First-principles data

| formula | symmetry | system | method | remark | result |
|---|---|---|---|---|---|
| Au3In2Pd | #12 | - | HSE06 hybrid DFT | - | average DOS within approximately ±0.4 eV of the Fermi level 0.248 states/eV per atom |
| WMo5Al2 | P-4m2 | neutral W vacancy, 32-atom cell | DFT (PBEsol) | - | average DOS within approximately ±0.4 eV of the Fermi level 0.543 states/eV per atom |
| Ge2Sn3 | #8 | Sb replacing Ge (next to 3 Ge and 1 Sn), 1 in 12 | r2SCAN meta-GGA | - | average DOS within approximately ±0.4 eV of the Fermi level 0.126 states/eV per atom |
| Mg6GaSn | P4/mmm | neutral Ga-on-Mg antisite (next to 8 Mg and 4 Sn), 32-atom cell | vdW-DF3-opt1 | - | average DOS within approximately ±0.4 eV of the Fermi level 0.381 states/eV per atom |
| As2Mo3P6W | #8 | neutral W on the As site (next to 3 Mo and 1 P), 36-atom cell | DFT (PBEsol) | - | average DOS within approximately ±0.4 eV of the Fermi level 0.281 states/eV per atom |
| Nb5RhTa2 | #139 | neutral vacant Ta site, 32-atom cell | r2SCAN meta-GGA | - | average DOS within approximately ±0.4 eV of the Fermi level 0.879 states/eV per atom |
| CuNi2PdSc4 | #166 | Cd replacing Pd, 1 in 4 | HSE12s | - | average DOS within approximately ±0.4 eV of the Fermi level 0.536 states/eV per atom |
| CMgTi3 | #221 | Ag replacing Mg, 1 in 7 | DFT (PBEsol) | - | average DOS within approximately ±0.4 eV of the Fermi level 0.664 states/eV per atom |
| Ag3InMg2 | #65 | - | HSEsol | - | average DOS within approximately ±0.4 eV of the Fermi level 0.213 states/eV per atom |
| CoGa3Sc | #221 | neutral vacant Ga site (14-fold site), 30-atom cell | r2SCAN meta-GGA | - | average DOS within approximately ±0.4 eV of the Fermi level 0.483 states/eV per atom |
| Nb2Ru7Ta2Ti3 | #6 | neutral vacant Ta site (site 1 of 2), 28-atom cell | HSE06 hybrid DFT | - | average DOS within approximately ±0.4 eV of the Fermi level 0.401 states/eV per atom |
| AuSn | #62 | - | TASK | - | average DOS within approximately ±0.4 eV of the Fermi level 0.369 states/eV per atom |
| CGeSi | #119 | - | GFN1-xTB (tight binding) | - | average DOS within approximately ±0.4 eV of the Fermi level 0.083 states/eV per atom |
| CaMg4Rh | Pmma | neutral Mg vacancy (5-fold site), 24-atom cell | OFR2 | - | average DOS within approximately ±0.4 eV of the Fermi level 0.532 states/eV per atom |
| monoclinic TaTe2 | #12 | La replacing Ta (site 2 of 2), 11.1% La | optB88-vdW | doubtful: the cells may differ in a second way, such as a distortion that only some of them made, so their differences needn't come from the stated change | average DOS within approximately ±0.4 eV of the Fermi level 0.473 states/eV per atom |
| C5Ge3Si8 | #8 | - | DFT-LDA | - | average DOS within approximately ±0.4 eV of the Fermi level 0.120 states/eV per atom |
| HfInMg2 | #123 | neutral interstitial In, 32-atom cell | r²SCAN+D3(BJ) | - | average DOS within approximately ±0.4 eV of the Fermi level 0.359 states/eV per atom |
| Ga3MgSn4Sr2 | #21 | - | r2SCAN meta-GGA | - | average DOS within approximately ±0.4 eV of the Fermi level 0.323 states/eV per atom |
| Bi3Yb4 | #220 | neutral vacant Yb site, 28-atom cell | HSE06 hybrid DFT | - | average DOS within approximately ±0.4 eV of the Fermi level 0.696 states/eV per atom |
| CMn6N2 | #162 | neutral vacant Mn site, 27-atom cell | WC | - | average DOS within approximately ±0.4 eV of the Fermi level 0.777 states/eV per atom; DOS spin polarization near E_F 7.58 %; total spin moment m_s of the cell 34.95 Bohr magnetons; largest local magnetic moment (spin contribution) 2.558 Bohr magnetons |
| GaGeSb | #164 | - | DFT-LDA | - | average DOS within approximately ±0.4 eV of the Fermi level 0.106 states/eV per atom |
| BiSc2Se | #166 | Ta replacing Sc, 1 in 14 | r²SCAN+D3(BJ)-ATM | - | average DOS within approximately ±0.4 eV of the Fermi level 0.420 states/eV per atom |
| Ga2LaSc2 | #139 | neutral vacant La site, 25-atom cell | HSE06 hybrid DFT | - | average DOS within approximately ±0.4 eV of the Fermi level 0.696 states/eV per atom |
| L10 IrV | #123 | Pd replacing vanadium, 1 in 16 | r2SCAN meta-GGA | doubtful: the cells may be in different spin or electronic states, so their differences needn't come from the stated change | average DOS within approximately ±0.4 eV of the Fermi level 0.940 states/eV per atom |